First-principles data

Task: estimate the r²SCAN+rVV10//rev-vdW-DF2 result for *CHC(O)CCHO → *CC(O)CCHO + *H over Ir(100) (remark: not checked against measurements).
Answer: energy of reaction with all species adsorbed separately 0.21 eV

Task: estimate the PBE0-D3(BJ)/SMD//B3LYP-D4 with 12 explicit outer waters result for the aqueous equilibrium [Cr(NH2OH)(H2O)5]³⁺ + NH2OH ⇌ [Cr(NH2OH)2(H2O)4]³⁺ + H2O (ligand, in any protonation state: hydroxylamine) (remark: the same calculation in ωB97M-V/SMD missed its lab check; the method's mean absolute error on like measurements is 3.3 log units).
Answer: log10 of the association constant at 25 °C 5.7

Q: What does DFT-HSE06 give for Si in an interstitial position in ordered Mg0.5Zn0.5Se in P-4m2, no. 115 (ordered compound, μ_i set to the pure elements) (remark: a lower state may be missing; the guest may have taken a host atom's site; not checked against measurements)?
A: The formation energy in the +4 charge state with the Fermi level at the valence band maximum is -1.03 eV.

Q: What does ωB97M-V/SMD//B3LYP-D4 give for breaking of the silicon-oxygen (Si-O) bond of the SiO2 model cluster Si(OSiH3)(OH)2-OH by OH⁻ in water (3 additional explicit H₂O, etchant at 1 mol L⁻¹, associative reaction path) (remark: this method missed its lab check)?
A: The gas-phase electronic contribution to the activation free energy at 25 °C is 29.0 kJ/mol, the continuum solvation contribution to ΔG‡ at 25 °C is 22.1 kJ/mol, the ZPE contribution to ΔG‡ at 25 °C is -1.5 kJ/mol, the thermal enthalpy component of the free energy barrier at 25 °C is -2.7 kJ/mol and the ΔG‡ − ΔH‡ at 25 °C (entropic term, −TΔS‡) is 7.0 kJ/mol.

Q: What does r²SCAN+rVV10 give for Si/Sn co-substituted ZrO2 (monoclinic, P21/c) with cation fractions of 3.12% and 3.12%, respectively (cell and ions relaxed to zero stress, single Zr30SiSnO64 SQS cell)?
A: The Si effective coordination number is 4.0, the mean bond distance of Si to its bonded neighbours is 1.669 Å, the Zr effective coordination number is 6.6, the mean bond distance of Zr to its bonded neighbours is 2.136 Å, the Sn effective coordination number is 6.0 and the mean bond distance of Sn to its bonded neighbours is 2.086 Å.

Q: What does transition-state theory on r²SCAN+rVV10 give for the reaction Si-O + CH3OH → Si-OCH3 + H-O of one molecule with one Si-O bond in amorphous porous organosilicate (SiCOH) with a 2:3 molar ratio of methyl groups to silicon (Si27C18O45H54 structural model) (at one 1.63 Å bond selected for a low product energy, attacked Si coordinated by 3 O and 1 C, leaving O by 2 Si, Si–O–Si angle 138°) (remark: not checked against measurements; the glass is a bond-switching model; may be several orders of magnitude too high; the highest of 2 saddles; a higher saddle may lie on the way; no tunnelling or back reaction)?
A: The decadic logarithm of the rate coefficient in s⁻¹ for a molecule in the site neighbouring the bond at 25 °C is -13.1 and the log₁₀ of the pseudo-first-order rate constant per bond in s⁻¹, in equilibrium with gas at 1 bar and 25 °C is -14.5.

Q: What does DD-PBE0 on r²SCAN geometries give for an extra Ni atom in amorphous As2Se3 (mean over cells' lowest sites) (remark: not checked against measurements; a learned potential made the glass; the guest binds to a flaw of the glass in some cells; charge or spin leaves the guest in some cells; an electronic state is unsure)?
A: The trap level E_t − E_v (3+/2+) is 0.12 eV.

Q: What does DFT-HSE06 give for a P-for-Si substitution next to a Cl-for-C substitution in 4H-carborundum (ground-state structure at each charge state q) (remark: its two charges lie on unlike sites or axes; not checked against measurements)?
A: The ε(+2/+1) − E_VBM at ΔV/V = -1.5% (hydrostatic) is 2.314 eV, the ε(+2/+1) − E_VBM at ΔV/V = +1.5% (hydrostatic) is 2.273 eV, the CTL (+2/+1) referenced to the valence band edge, -2% in-plane biaxial strain on (001) is 2.058 eV, the CTL (+2/+1) from the valence band edge at -1% strain, [100] uniaxial loading, most favourable orientation is 2.223 eV and the CTL (+2/+1) from the valence band edge at +1% strain, [100] uniaxial loading, most favourable orientation is 2.296 eV.

Task: estimate the transition-state theory with Eckart tunneling on r²SCAN-D4//ωB97X-D3(BJ) result for the protolytic ligand substitution of GaF3(g) with CH3C(O)OH(g) that produces Ga(CH3C(O)O)F2(g) and releases HF(g) (remark: the same calculation in ωB97M-V missed its lab check on rates; in ωB97M-V at 300 °C it's limited by collisions, so only an upper bound; overstated, as the saddle lies below the reactants).
Answer: log10 of the high-pressure-limit rate constant (cm³ molecule⁻¹ s⁻¹) at 100 °C -9.5, log10 of the high-pressure-limit rate constant (cm³ molecule⁻¹ s⁻¹) at 200 °C -9.4, log10 of the high-pressure-limit rate constant (cm³ molecule⁻¹ s⁻¹) at 300 °C -9.4 and log10 of the high-pressure-limit rate constant (cm³ molecule⁻¹ s⁻¹) at 400 °C -9.4

Q: What does r²SCAN+rVV10 give for the ligand transfer F* + CF3COOH → CF3COO* + HF, which hands CF3COO to a top Zn atom (originally bonded to 4 F and 1 O) on fluorinated wz-ZnO(10-10), 11.9 F nm⁻² (1.34 nm² supercell) (remark: not checked against measurements; the surface is metastable, as it has a lower form)?
A: The adsorption energy of the unreacted molecule (negative = exothermic) is -1.09 eV, the final-state energy before desorption, relative to the separated reactants is -0.65 eV and the ΔE_r between separated reactants and separated products, surface in its lowest-lying structure found is -0.34 eV.

Task: estimate the LAK on r²SCAN geometries result for an O atom (bonded to 2 In and 1 Ga; to 2 In and 2 Ga without the defect; 3.58 Å from the defect) at interstitial H (charge -1; as H on metal; nearest metals Zn at 1.7 Å, Zn at 1.7 Å, Ga at 2.6 Å, Ga at 3.0 Å and Zn at 3.6 Å) in amorphous indium gallium zinc oxide with an atomic ratio of In:Ga:Zn = 1:3:2 (remark: such values missed their lab check; a learned potential made the glass; usually not the lowest form at this charge; the sign means little, as η is near 1).
Answer: NQCC C_Q for ¹⁷O -3.47 MHz

Q: What does DFT-r2SCAN give for Cl substituting for Mo at the coincidence interface of tetragonal MoSi2(110) with Ta-terminated WC-type TaN(0001) (most compressed Mo site substituted (one solute per 0.71 nm²), 4:9 commensurate cells, misorientation 0.1°, TaN strains 2.8% and 2.5%) (remark: not checked against measurements; an idealized interface, with no sites tried inside the TaN)?
A: The solute segregation energy, referenced to a substitutional site in bulk MoSi2 (negative values favour segregation) is -0.42 eV.

Task: estimate the r²SCAN-D4//ωB97X-D3(BJ) result for the gas-phase dissociative ionization e⁻ + GeH2(NMe2)2 → GeH2(NMe2) + NMe2⁺ (rearranged) + 2 e⁻ (remark: not checked against measurements).
Answer: 0 K thermochemical threshold energy 8.63 eV

Task: estimate the DFT-HSE06 result for a F-for-O substitution next to an Al-for-Hf substitution in o-hafnium(IV) oxide in Pca21, no. 29 (charge +1, spin 1/2, on the O site with 3 Hf at a mean 2.10 Å, about C1 symmetry, nucleus: Al with 5 O at 1.88 to 1.98 Å, part of the defect, 1.89 Å from the atom with the most spin) (remark: a lower, rearranged state exists; the electron may be partly the host's own).
Answer: ²⁷Al C_Q 11.1 MHz, electric field gradient asymmetry parameter 0.11, Voronoi spin population of the atom -0.012 electrons, s-orbital spin population in the atom's PAW sphere -0.004 electrons, N_p↑ − N_p↓ in the atom's PAW sphere -0.005 electrons and d-projected spin magnetization within the atom's PAW sphere -0.002 electrons

Task: estimate the DFT-r2SCAN result for H in an interstitial position next to a Be-for-B substitution in h-boron nitride (using measured cell parameters, net charge 0).
Answer: 3-atom average of the B net atomic charge (Bader) at 3.1 Å from the defect center 2.22 e and 2-atom average of the N net atomic charge (Bader) at 3.6 Å from the defect center -2.22 e

Task: estimate the LAK on r²SCAN geometries result for Zn2SnO4 (P4122) with 12.5% Mo substitution for Sn (1.5×10²¹ cm⁻³) (without spin-orbit coupling, periodic arrangement of neutral dopant atoms, undoped bulk r2SCAN cell dimensions) (remark: not checked against measurements).
Answer: change in VBM energy due to doping, with the host atom cores as reference -0.012 eV, unfolded spectral weight of the valence band maximum 97 %, VBM weight on Mo 0.3 %, E_v(minority spin) − E_v(majority spin) 0.016 eV, CBM energy of the doped crystal relative to the pristine CBM, after alignment at the host cores 0.150 eV and spectral weight P_Km(k) of the conduction band edge state 94 %